HSE06 run on baddeleyite-type hafnium(IV) oxide, complex formed by tungsten substituting for hafnium and lanthanum substituting for hafnium, charge 0, spin 1/2, about C1 symmetry, nucleus: O with 3 Hf at 2.09 to 2.39 Å, 1 W at 2.17 Å and 1 O at 2.32 Å, 2.17 Å from the atom with the most spin finished: isotropic ¹⁷O hyperfine coupling a = -0.14 MHz, axial ¹⁷O hyperfine coupling b (A∥ = a + 2b) = -3.24 MHz, net spin on the atom (in its Voronoi cell) = 0.024 electrons, net p spin on the atom (in its PAW sphere) = 0.004 electrons